First-principles data

Crystal & Symmetry & Method & Remark & net magnetic moment μ [Bohr magnetons per atom] \\
\hline
Ti3TcRh2 & P-3m1 & DFT-r2SCAN & - & 0.00 \\
rhombohedral CaCd(CO$_{3}$)$_{2}$ & R-3 & DFT-r2SCAN & - & 0.00 \\
hexagonal BaInSn & P6$_{3}$/mmc & DFT-r2SCAN & - & 0.00 \\
orthorhombic GdY$_{3}$V$_{4}$O$_{16}$ & C222 & r²SCAN+U & the magnetic order is undecided & 0.29 \\
monoclinic La$_{3}$CoZn & C2/m & DFT-r2SCAN & - & 0.00 \\
orthorhombic BaSI & Immm & r²SCAN+rVV10 & - & 0.00 \\
Ba4P & Fdd2 & DFT-r2SCAN & - & 0.19 \\
fluorite cadmium fluoride & - & DFT-r2SCAN & - & 0.00 \\